First-principles data

With DFT-r2SCAN, we obtain for the (10-12) Zr5Sb3P surface (space group P6_3/mcm) a work function of 3.60 eV.